Computed values

With DD-r2SCANH, we obtain for CdSrICl₃ in R3m a calculated minimum vertical band gap of 4.232 eV.
Calculations on Ti₂CuAl₃ in P2/m with SevenNet-l3i5 (machine-learned potential) yield a frequency of the highest optical mode at Γ in the computed cell of 374.5 1/cm.
With DFT (LDA), we obtain for C15 NdPt₂ a DOS within ~0.4 eV of E_F of 3.191 states/eV per atom, a DOS spin polarization near E_F of 83.53 % and a largest local magnetic moment (spin contribution) of 3.271 μB.
With PET-OMat-S (machine-learned potential), we obtain for W₂IrPt in I4/mmm a volume of 15.3 Å³ per atom.